With r2SCAN with HSE06's shift, we obtain for amorphous Ge42As15Sb12Se31 (remark: a learned potential made the glass; this method failed a lab check: Tauc gap, between like materials) a computed Tauc optical gap of 0.583 eV.